Q: What does DLPNO-CCSD(T)/CBS//B3LYP-D4 plus ωB97M-V/SMD solvation give for the cleavage of the Si–C bond in Si(OH)3-CH2SiH3 (model cluster for SiC or SiCO) by aqueous HF2⁻ (associative attack at 1 molar etchant, with 2 more water molecules included explicitly) (remark: this method missed its lab check)?
A: The Δ‡G at 25 °C (greatest increase from the reactants or any preceding local minimum) is 146.2 kJ/mol and the lg(k/s⁻¹) per bond from Eyring theory at 25 °C and c(etchant) = 1 mol/L is -12.8.

Q: What does HSE06-D3(BJ)//r²SCAN+rVV10 give for the reaction O-H* + WCl5 → O-WCl4* + HCl at a full inhibitor layer of acetylacetone (enol) (bound by Hacac + OH* → C5H7O2* + H2O; 3.6 per nm²), less one molecule per cell, on amorphous Al2O3 with 7.2 OH per nm² (1.11 nm² cell) (remark: not checked against measurements; one patch of a glass that a learned potential made; the slab has a lower form; the top may be a constrained point on the way into the layer)?
A: The ETS relative to the separated reactants is -0.72 eV and the shift of the transition-state energy by the inhibitor, inhibited less uninhibited surface, each at its best site is 0.83 eV.

Task: estimate the ωB97M-V//ωB97X-D3(BJ) result for gaseous Rh(PF3)2⁺ (cation of: bis(trifluorophosphine)rhodium).
Answer: GS spin multiplicity 1

Task: estimate the transition-state theory on r²SCAN+rVV10 result for a single Cu adatom on one layer of pseudomorphic Pd on W(110) (remark: not checked against measurements; the added element's arrangement is assumed).
Answer: k_hop per path along the easiest direction (T = 25 °C) 2.6e+07 s⁻¹, k_hop per path along the easiest direction (T = 100 °C) 2.4e+08 s⁻¹, k_hop per path along the easiest direction (T = 250 °C) 3.1e+09 s⁻¹ and k_hop per path along the easiest direction (T = 400 °C) 1.3e+10 s⁻¹

Task: estimate the r2SCAN result for the N–vacancy complex (NSe–VSe) in 2H-WSe2 (2H polytype, at the measured lattice, charge +1, atom: W with 1 N at 1.95 Å and 4 Se at 2.50 to 2.51 Å, 1.9 Å from the defect).
Answer: ground-state Bader charge of W 1.31 e and Δq_Bader(W) relative to the pristine bulk 0.21 e

Q: What does HSE06 on r²SCAN geometries give for interstitial H (charge 0; as H on metal; nearest metals Zn at 1.7 Å, In at 2.5 Å, Ga at 2.6 Å, In at 2.7 Å and In at 2.7 Å) in amorphous In-Ga-Zn oxide (In:Ga:Zn = 2:1:1) (remark: not checked against measurements; a learned potential made the glass; this form is never the stable one in HSE06)?
A: The square root of the second central moment of the full EPR spectrum due to In, Ga and H hyperfine interactions is 21.5 mT, the standard deviation σ of the entire In, Ga and H hyperfine pattern in ESR after removing the nucleus with the largest contribution is 13.9 mT and the fractional spin participation ratio in a supercell of approximately 170 atoms is 0.032.

Q: What does unimolecular rate theory on ωB97M-V//PBE0-D3(BJ) give for gaseous Al(N(CH3)2)2I (p = 10 Pa, p(N2) = 100 Pa) (remark: this method missed its lab check on main-group rates)?
A: The log10 k_uni (k_uni in s⁻¹, summed over all one-step decomposition channels) at 100 °C is -11.1, the log10 k_uni (k_uni in s⁻¹, summed over all one-step decomposition channels) at 200 °C is -5.9, the log10 k_uni (k_uni in s⁻¹, summed over all one-step decomposition channels) at 300 °C is -2.5, the log10 k_uni (k_uni in s⁻¹, summed over all one-step decomposition channels) at 400 °C is -0.1 and the temperature at which the total single-step unimolecular decomposition rate constant reaches 0.01 s⁻¹ is 320 °C.

Task: estimate the r2SCAN result for an O atom (bonded to 3 In and 1 Zn at 1.94 to 2.25 Å) in amorphous mixed oxide of indium, gallium and zinc in the atomic proportions 5:1:6 (defect-free, melt-quenched sample 3) (remark: such values missed their lab check; a learned potential made the glass; the sign means little, as η is near 1).
Answer: electric quadrupole coupling constant C_Q of the O-17 nucleus -1.93 MHz and asymmetry ηQ of the quadrupole coupling tensor 0.94

Task: estimate the transition-state theory on r²SCAN+rVV10 with PBEsol's prefactor result for a single Rh adatom at a B step (with a triangular microfacet), with Al in every second site of its edge, of Rh(111) (remark: this method missed its lab check on barriers; the adatom is metastable, as it's lower once it enters or rearranges the surface; the slab's magnetism may be an artefact; the added element's arrangement is assumed).
Answer: hop frequency per pathway along the bottom of the step at 25 °C 46 s⁻¹, hop frequency per pathway along the bottom of the step at 100 °C 5900 s⁻¹, hop frequency per pathway along the bottom of the step at 250 °C 1.5e+06 s⁻¹ and hop frequency per pathway along the bottom of the step at 400 °C 3.2e+07 s⁻¹

Q: What does r²SCAN on r²SCAN+rVV10 geometries give for an O atom (in ClMoO2; bonded to Mo) of the adsorbed product of the step N-H* + MoO2Cl2 → N-MoO2Cl* + HCl on (10-10) surface of GaN with one NH2 group bound to each outermost gallium atom and one hydrogen atom to each outermost nitrogen atom (areal coverage of 1.01 per square nanometer) (remark: the product may have lower forms)?
A: The Bader charge on O in the ground state is -0.82 e.

Task: estimate the LAK + Landauer transport result for the Mg-doped Σ9 (114)[1-10] symmetric tilt grain boundary in bcc Mo (Mo-site substitution, solute areal density 4.75 nm⁻²) (remark: the same calculation in r2SCAN missed its lab check on pure metals' clean boundaries; may not be converged).
Answer: RA_doped − RA_clean 0.253 fΩ m², ASR (area-specific resistance) 1.21 fΩ m², R̄ 58.9 % and G/A (Landauer) 0.4864 ×10¹⁵ S/m²

Q: What does r²SCAN-D4/SMD//B3LYP-D4 give for the oxidative attack of H2O2 on the Ga–Sb bond of the Ga(OH)2(H2O)–SbH2 cluster model of GaSb in water (1 M etchant, 3 extra explicit solvent waters, competing path to the lowest found, oxidation in multiple steps) (remark: this method missed its lab check; a closed shell was kept, though an open one is lower; the metal has fewer neighbors than in many solids, so may react far more easily than its film; the metal may hold too few waters; ωB97M-V's barriers on metals are below measured ones)?
A: The Δ‡G at 25 °C (greatest increase from the reactants or any preceding local minimum) is 50.6 kJ/mol.

Q: What does detailed balance with unit sticking on RPBE//rev-vdW-DF2 give for BH2Cl on the (111) surface of nickel (remark: the same calculation in rev-vdW-DF2 missed its lab check on binding energies)?
A: The lg(k_des/s⁻¹) at T = 200 °C is 6.2, the lg(k_des/s⁻¹) at T = 300 °C is 8.1 and the lg(k_des/s⁻¹) at T = 400 °C is 9.4.

Q: What does transition-state theory on optB88-vdW//r²SCAN+rVV10 give for the reaction OH* + AcOH → OAc* + H2O (AcOH = acetic acid) on model native oxide of Cu: Cu2O(100), bridging OH coverage 5.6 per nm² (1.43 nm² surface unit cell, gas-phase pressure of 10 Pa) (remark: r2SCAN+rVV10 missed its lab check on sticking probabilities)?
A: The Arrhenius activation energy at 250 °C, relative to the adsorbed state is 0.46 eV, the log10(k/s⁻¹) from the adsorbed state at 250 °C is 8.1, the log10 of the reverse rate constant in s⁻¹ at 250 °C is 11.8 and the lg of the reactive collision probability at the surface at 250 °C is -1.5.

Task: estimate the PBEsol + Landauer transport result for the Σ5 (310)[001] symmetric tilt grain boundary in rock-salt TaC (remark: the same calculation in r2SCAN missed its lab check on pure metals' clean boundaries).
Answer: ASR (area-specific resistance) 3.41 fΩ m², R̄ 77.5 % and G/A (Landauer) 0.2272 ×10¹⁵ S/m²

Task: estimate the rev-vdW-DF2 on r²SCAN+rVV10 geometries result for Ru adatom on free-standing tetravacancy graphene (missing one C and its 3 nearest neighbours) (remark: the same calculation in r2SCAN+rVV10 missed its lab check).
Answer: binding energy at the global-minimum site with respect to the free atom, positive if bound 5.64 eV and ΔE_min (ref. adatom on pristine sheet) -3.81 eV